Computed values

a shorted capacitor of polar (Pca21) Hf0.5Zr0.5O2 (001) between W(110) electrodes, 8 cation planes thick, ordered alloy, bcc W strained to fit the film, abrupt single-domain model, polarization counted from cubic fluorite, with 1/6 O removed for each outermost cation at its top interface, polarized toward the top interface / r2SCAN+rVV10 (remark: not checked against measurements) / normal component of the electric field within the film (negative if directed against the polarisation) 0.8 MV/cm
ferroelectric o-phase (Pca21) HfO₂ (001) layer between two grounded Re (0001) contacts, monodomain layer 8 cation planes thick, abrupt junctions, hcp Re strained to be commensurate with it, P taken as the difference from cubic fluorite / RPBE on r2SCAN+rVV10 geometries (remark: not checked against measurements; the electrode is strained by up to 5.3%) / normal component of the electric field within the film (negative if directed against the polarisation) 5.7 MV/cm
shorted MIM capacitor with a wurtzite Al₀.₆₇Sc₀.₃₃N(0001) dielectric and Al(111) electrodes, 8 cation planes thick, ordered alloy with zigzag chains of the rarer cation, fcc Al strained to fit the film, abrupt single-domain model, with 1 N removed and 1 O added for each outermost cation at its top interface, polarized away from the top interface / LDA on r2SCAN+rVV10 geometries (remark: not checked against measurements) / normal component of the electric field within the film (negative if directed against the polarisation) 2.6 MV/cm
Al(001)/P4mm-PbTiO₃(001)/Al(001) junction in short circuit, 17 cation planes thick, ending in PbO, fcc Al strained to fit the film, abrupt single-domain model / LDA on r2SCAN+rVV10 geometries (remark: not checked against measurements; sensitive to the k-mesh; a band edge is near the Fermi level in r2SCAN+rVV10, so carriers may spill into the film) / normal component of the electric field within the film (negative if directed against the polarisation) -1.0 MV/cm
short-circuited Ru(0001)/wurtzite GaN(0001)/Ru(0001) capacitor, 8 cation planes thick, hcp Ru strained to fit the film, abrupt single-domain model / LDA on r2SCAN+rVV10 geometries (remark: not checked against measurements) / normal component of the electric field within the film (negative if directed against the polarisation) 2.9 MV/cm
Al(001)/P4mm-KNbO₃(001)/Al(001) junction in short circuit, 16 cation planes thick, ending in NbO2 below and KO above, fcc Al strained to fit the film, abrupt single-domain model, polarized toward the top interface / PBEsol on r2SCAN+rVV10 geometries (remark: not checked against measurements; an electrode reconstructed; sensitive to the k-mesh; carriers spilled into the film in r2SCAN+rVV10, so barriers and fields reflect a pinned band edge, not the interface) / normal component of the electric field within the film (negative if directed against the polarisation) 0.3 MV/cm
short-circuited CoSi₂/o-Hf₀.₅Zr₀.₅O₂/CoSi₂ heterostructure (polar Pca2_1 phase, Si-terminated electrodes, all layers (001)-oriented), t = 6 cation layers, ordered alloy, fluorite CoSi₂ strain-matched to the film, abrupt monodomain model, P = 0 for cubic fluorite / RPBE on r2SCAN+rVV10 geometries (remark: not checked against measurements; the electrode is strained by up to 5.1%; the film is so thin that its interfaces distort its middle) / normal component of the electric field within the film (negative if directed against the polarisation) -0.5 MV/cm
P4mm PbTiO₃(001) ferroelectric capacitor with RuO₂-terminated SrRuO₃(001) top and bottom electrodes in short circuit, 17 cation-containing layers, PbO facing the electrodes, film at -2% equibiaxial strain, cubic SrRuO₃ perovskite strained into registry with it, atomically abrupt, monodomain / LDA on r2SCAN+rVV10 geometries (remark: not checked against measurements; sensitive to spin; carriers spilled into the film in r2SCAN+rVV10, so barriers and fields reflect a pinned band edge, not the interface) / normal component of the electric field within the film (negative if directed against the polarisation) -4.3 MV/cm
hexagonal wurtzite AlN(0001) slab between the Al-terminated (001) surfaces of two NiAl electrodes shorted together, 8 cation planes in the film, lattice mismatch taken up by straining the CsCl-type NiAl, sharp-interface monodomain model / LDA on r2SCAN+rVV10 geometries (remark: not checked against measurements; the electrode is strained by up to 6.0%) / normal component of the electric field within the film (negative if directed against the polarisation) 4.9 MV/cm
a shorted capacitor of wurtzite Al0.67Sc0.33N (0001) between Pt(111) electrodes, 8 cation planes thick, ordered alloy with zigzag chains of the rarer cation, at -2% biaxial strain, fcc Pt strained to fit the film, abrupt single-domain model / LDA on r2SCAN+rVV10 geometries (remark: not checked against measurements) / normal component of the electric field within the film (negative if directed against the polarisation) 2.0 MV/cm
ferroelectric o-phase (Pca21) Hf₀.₅Zr₀.₅O₂ (001) layer between two grounded Mo (110) contacts, 8 cation planes thick, ordered alloy, bcc Mo strained to fit the film, abrupt single-domain model, polarization counted from cubic fluorite, with 1/2 O removed and 1/2 N added for each outermost cation at its top interface, polarized away from the top interface / TASK on r2SCAN+rVV10 geometries (remark: not checked against measurements) / normal component of the electric field within the film (negative if directed against the polarisation) -0.4 MV/cm
Pt(001)/P4mm-PbTiO₃(001)/Pt(001) junction in short circuit, 17 cation planes thick, ending in PbO, fcc Pt strained to fit the film, single domain, with Ba in place of all the outermost cations at its top interface, polarized away from the top interface / r2SCAN+rVV10 (remark: not checked against measurements; an interface reacted) / normal component of the electric field within the film (negative if directed against the polarisation) -1.9 MV/cm
a shorted capacitor of tetragonal (P4mm) KNbO3 (001) between Pd(001) electrodes, 16 cation planes thick, ending in NbO2 below and KO above, fcc Pd strained to fit the film, abrupt single-domain model, polarized toward the top interface, reached by spontaneous reversal from the opposite polarity / TASK on r2SCAN+rVV10 geometries (remark: not checked against measurements; carriers spilled into the film in r2SCAN+rVV10, so barriers and fields reflect a pinned band edge, not the interface) / normal component of the electric field within the film (negative if directed against the polarisation) 1.8 MV/cm
V(001)/P4mm-PbTiO₃(001)/V(001) junction in short circuit, 16 cation planes thick, ending in TiO2 below and PbO above, bcc V strained to fit the film, abrupt single-domain model, polarized toward the top interface / LDA on r2SCAN+rVV10 geometries (remark: not checked against measurements; the electrode is strained by up to 7.9%; carriers spilled into the film in r2SCAN+rVV10, so barriers and fields reflect a pinned band edge, not the interface) / normal component of the electric field within the film (negative if directed against the polarisation) 0.2 MV/cm
ferroelectric o-phase (Pca21) Hf₀.₅Zr₀.₅O₂ (111) layer between two grounded Ru (0001) contacts, 6 cation planes thick, ordered alloy, hcp Ru strained to fit the film, abrupt single-domain model, polarization counted from cubic fluorite, with 1/2 O removed for each outermost cation at its top interface, polarized away from the top interface / r2SCAN+rVV10 (remark: not checked against measurements) / normal component of the electric field within the film (negative if directed against the polarisation) 2.7 MV/cm
hexagonal wurtzite Al₀.₆₇Sc₀.₃₃N(0001) slab between the Ti-terminated (111) surfaces of two TiN electrodes shorted together, 8 cation planes thick, ordered alloy with zigzag chains of the rarer cation, rock-salt TiN strained to fit the film, abrupt single-domain model, with 1/3 N removed for each outermost cation at its top interface, polarized away from the top interface / r2SCAN+rVV10 (remark: not checked against measurements; the electrode is strained by up to 5.6%) / normal component of the electric field within the film (negative if directed against the polarisation) 7.9 MV/cm
short-circuited capacitor of tetragonal P4mm BaTiO₃(001) with Ru-terminated RuAl(001) electrodes, 16 cation planes thick, ending in TiO2 below and BaO above, CsCl-type RuAl strained to fit the film, abrupt single-domain model, polarized away from the top interface / RPBE on r2SCAN+rVV10 geometries (remark: not checked against measurements; the electrode is strained by up to 5.9%; carriers spilled into the film in r2SCAN+rVV10, so barriers and fields reflect a pinned band edge, not the interface) / normal component of the electric field within the film (negative if directed against the polarisation) 0.1 MV/cm
a shorted capacitor of wurtzite AlN (0001) between N-ended MoN(0001) electrodes, 8 cation planes thick, NiAs-type MoN strained to fit the film, abrupt single-domain model / PBEsol on r2SCAN+rVV10 geometries (remark: not checked against measurements; an electrode reconstructed) / normal component of the electric field within the film (negative if directed against the polarisation) 4.1 MV/cm
Ag(001)/P4mm-BaTiO₃(001)/Ag(001) junction in short circuit, film of 16 cation planes, TiO₂ (bottom) and BaO (top) terminations, fcc Ag electrodes coherently strained to the film, sharp interfaces, monodomain, spontaneously switched from P down to P up / RPBE on r2SCAN+rVV10 geometries (remark: not checked against measurements; carriers spilled into the film in r2SCAN+rVV10, so barriers and fields reflect a pinned band edge, not the interface) / normal component of the electric field within the film (negative if directed against the polarisation) 0.1 MV/cm
MFM capacitor at V = 0 (film: Pca21 Hf₀.₅Zr₀.₅O₂ (001), both electrodes: TiN (111) with Ti termination), 8 cation planes thick, ordered alloy, rock-salt TiN strained to fit the film, abrupt single-domain model, polarization counted from cubic fluorite, with Ti in place of all the outermost cations at its top interface, polarized toward the top interface / PBEsol on r2SCAN+rVV10 geometries (remark: not checked against measurements; sensitive to spin; the film became distorted at an interface) / normal component of the electric field within the film (negative if directed against the polarisation) -1.0 MV/cm
short-circuited NiSi₂/o-HfO₂/NiSi₂ heterostructure (polar Pca2_1 phase, Si-terminated electrodes, all layers (111)-oriented), film thickness 6 cation planes, fluorite-structured NiSi₂ strained in-plane to match the film, atomically sharp interfaces, single-domain state, P measured from cubic fluorite / r2SCAN+rVV10 (remark: not checked against measurements; the electrode is strained by up to 6.5%) / normal component of the electric field within the film (negative if directed against the polarisation) 3.3 MV/cm
shorted MIM capacitor with a wurtzite Al₀.₆₇Sc₀.₃₃N(0001) dielectric and Mo(110) electrodes, 8 cation planes thick, ordered alloy with zigzag chains of the rarer cation, bcc Mo strained to fit the film, abrupt single-domain model, with 2/3 N added for each outermost cation at its top interface, polarized toward the top interface / PBEsol on r2SCAN+rVV10 geometries (remark: not checked against measurements) / normal component of the electric field within the film (negative if directed against the polarisation) 3.0 MV/cm
a shorted capacitor of wurtzite Al0.67Sc0.33N (0001) between Nb-ended NbN(111) electrodes, 8 cation planes thick, ordered alloy with zigzag chains of the rarer cation, rock-salt NbN strained to fit the film, abrupt single-domain model / LDA on r2SCAN+rVV10 geometries (remark: not checked against measurements; the electrode is strained by up to 5.0%; a band edge may be pinned at the Fermi level) / normal component of the electric field within the film (negative if directed against the polarisation) -3.4 MV/cm
a shorted capacitor of wurtzite AlN (0001) between Ir(001) electrodes, 8 cation planes thick, fcc Ir strained to fit the film, abrupt single-domain model / r2SCAN+rVV10 (remark: not checked against measurements) / normal component of the electric field within the film (negative if directed against the polarisation) 3.2 MV/cm
hexagonal wurtzite GaN(0001) slab between the N-terminated (111) surfaces of two NbN electrodes shorted together, single-domain film of 8 cation layers, sharp interfaces, rocksalt NbN electrodes strained to the film lattice / PBEsol on r2SCAN+rVV10 geometries (remark: not checked against measurements) / normal component of the electric field within the film (negative if directed against the polarisation) -1.9 MV/cm
short-circuited Ni(111)/Hf₀.₅Zr₀.₅O₂(111)/Ni(111) capacitor with the film in the ferroelectric Pca2_1 phase, t_FE = 6 cation layers, ordered alloy, Ni (FCC) strained to match the FE, single domain, abrupt metal/FE interfaces, P = 0 for cubic fluorite / LDA on r2SCAN+rVV10 geometries (remark: not checked against measurements) / normal component of the electric field within the film (negative if directed against the polarisation) 0.2 MV/cm
shorted MIM capacitor with a wurtzite GaN(0001) dielectric and Al(111) electrodes, 8 cation planes thick, fcc Al strained to fit the film, single domain / RPBE on r2SCAN+rVV10 geometries (remark: not checked against measurements; an electrode reconstructed; an interface reacted; sensitive to the k-mesh) / normal component of the electric field within the film (negative if directed against the polarisation) 0.9 MV/cm
a shorted capacitor of polar (Pca21) ZrO2 (001) between Mo-ended MoN(0001) electrodes, 8 cation planes thick, NiAs-type MoN strained to fit the film, abrupt single-domain model, polarization counted from cubic fluorite / LDA on r2SCAN+rVV10 geometries (remark: not checked against measurements; the electrode is strained by up to 7.6%) / normal component of the electric field within the film (negative if directed against the polarisation) 3.8 MV/cm
short-circuited Pt(111)/HfO₂(111)/Pt(111) capacitor with the film in the ferroelectric Pca2_1 phase, thickness 6 cation planes, fcc-Pt strained in plane to the ferroelectric, atomically sharp interfaces, monodomain, polarization with respect to the cubic fluorite phase / RPBE on r2SCAN+rVV10 geometries (remark: not checked against measurements; an electrode reconstructed) / normal component of the electric field within the film (negative if directed against the polarisation) 0.7 MV/cm
short-circuited capacitor of tetragonal P4mm KNbO₃(001) with Ru-terminated RuAl(001) electrodes, 17 cation-containing layers, NbO₂ facing the electrodes, RuAl of CsCl type strained into registry with the film, atomically abrupt, monodomain / LDA on r2SCAN+rVV10 geometries (remark: not checked against measurements; the electrode is strained by up to 5.8%; sensitive to the k-mesh; carriers spilled into the film in r2SCAN+rVV10, so barriers and fields reflect a pinned band edge, not the interface) / normal component of the electric field within the film (negative if directed against the polarisation) -2.2 MV/cm
P4mm BaTiO₃(001) ferroelectric capacitor with RuO₂-terminated SrRuO₃(001) top and bottom electrodes in short circuit, 17 cation planes thick, ending in BaO, cubic perovskite SrRuO3 strained to fit the film, abrupt single-domain model, with La in place of all the outermost cations at its top interface, polarized away from the top interface / TASK on r2SCAN+rVV10 geometries (remark: not checked against measurements; sensitive to spin; a band edge is near the Fermi level in r2SCAN+rVV10, so carriers may spill into the film) / normal component of the electric field within the film (negative if directed against the polarisation) -0.8 MV/cm
shorted MIM capacitor with a wurtzite AlN(0001) dielectric and Al(001) electrodes, film thickness 8 cation planes, face-centered cubic aluminum strained in-plane to match the film, atomically sharp interfaces, single-domain state / TASK on r2SCAN+rVV10 geometries (remark: not checked against measurements; an electrode reconstructed) / normal component of the electric field within the film (negative if directed against the polarisation) 0.6 MV/cm